Calculated properties

1. CuPt-ordered In$_{2}$SbAs: PBE+D3(BJ) (remark: doubtful: it includes the strain energy of another functional's geometry) total energy with respect to the P$\bar{4}$m2-ordered phase 3.574 meV per atom
2. InAlSb2 [R3m]: PBEsol total energy with respect to the P$\bar{4}$m2-ordered phase 6.371 meV per atom